* reactant adduct in the vapor-phase ligand-exchange step In(C2H5)(CH3)2 + Zn(C2H5)2 → In(C2H5)2(CH3) + Zn(C2H5)(CH3), spin singlet: ωB97X-D3(BJ) scissile In–C bond distance 2.17 Å, indium-carbon bond order from Mayer analysis for the bond that the reaction breaks 1.00, scissile Zn–C bond distance 1.99 Å, zinc-carbon bond order from Mayer analysis for the bond that the reaction breaks 0.92, In-C bond distance (bond that forms during the reaction) 2.80 Å, Mayer bond order of the In–C bond formed in the reaction 0.08